* Al5 W3 (space group Pmmm, no. 47), cell parameters taken from Ta3Al5: r2SCAN mean distance to the nearest neighbour 2.782 Å, mean distance from the W site to its 12 nearest neighbours 2.836 Å